Crystal	Symmetry	Method	Result	experiment
MnFeO3	P21	r2SCAN+U	theoretical density 4.90 g/cm^3; formation energy ΔE_cp relative to the most competing phases 55 meV atom⁻¹	MnFeO3 (bixbyite, Ia-3): density 4.945 g/cm³
Cu4Mg2HfTiO8	C2/c, monoclinic	DFT-r2SCAN	theoretical density 5.72 g/cm^3; formation energy ΔE_cp relative to the most competing phases 41 meV atom⁻¹; cohesive energy 5.55 eV atom⁻¹	-
intermetallic HfZrCu	I4mm, tetragonal	DFT-r2SCAN	theoretical density 9.74 g/cm^3; formation energy ΔE_cp relative to the most competing phases -2 meV atom⁻¹; cohesive energy 5.46 eV atom⁻¹; density of states at the Fermi level 0.48 per eV per atom	-
indium tungsten oxide InW2O6	Fm-3m, cubic	r2SCAN+rVV10	theoretical density 8.25 g/cm^3; formation energy ΔE_cp relative to the most competing phases 130 meV atom⁻¹; cohesive energy 6.06 eV atom⁻¹; density of states at the Fermi level 0.32 per eV per atom	-
cerium tantalum vanadium sulfide Ce2Ta3V3S12	P-62m, hexagonal	DFT-r2SCAN	theoretical density 5.61 g/cm^3; formation energy ΔE_cp relative to the most competing phases 93 meV atom⁻¹; cohesive energy 5.57 eV atom⁻¹; density of states at the Fermi level 0.09 per eV per atom	-
MgGaSiAs3	C2221	r2SCAN+rVV10	theoretical density 4.18 g/cm^3; formation energy ΔE_cp relative to the most competing phases 23 meV atom⁻¹; cohesive energy 3.54 eV atom⁻¹	-
beryllium gallium fluoride Be2GaF7	R-3, rhombohedral	DFT-r2SCAN	theoretical density 2.85 g/cm^3; formation energy ΔE_cp relative to the most competing phases 9 meV atom⁻¹; cohesive energy 4.91 eV atom⁻¹	-
Ta3W4GeSi13	C2, monoclinic	r2SCAN+rVV10	theoretical density 9.80 g/cm^3; formation energy ΔE_cp relative to the most competing phases 65 meV atom⁻¹; cohesive energy 6.29 eV atom⁻¹; density of states at the Fermi level 0.18 per eV per atom	-
Ge4SiO4TeSe5	C2, monoclinic	DFT-r2SCAN	theoretical density 3.44 g/cm^3; formation energy ΔE_cp relative to the most competing phases 58 meV atom⁻¹; cohesive energy 4.17 eV atom⁻¹	-
Y2Sc2Te3Se2S2	P-1, triclinic	DFT-r2SCAN	theoretical density 4.80 g/cm^3; formation energy ΔE_cp relative to the most competing phases 68 meV atom⁻¹; cohesive energy 4.84 eV atom⁻¹	-
intermetallic Ru4OsGa5Al5	I4, tetragonal	DFT-r2SCAN	theoretical density 8.65 g/cm^3; cohesive energy 4.91 eV atom⁻¹; density of states at the Fermi level 0.037 per eV per atom	-
intermetallic Cu2Al3	P-3m1, trigonal	DFT-r2SCAN	theoretical density 4.75 g/cm^3; cohesive energy 3.91 eV atom⁻¹; density of states at the Fermi level 0.192 per eV per atom	-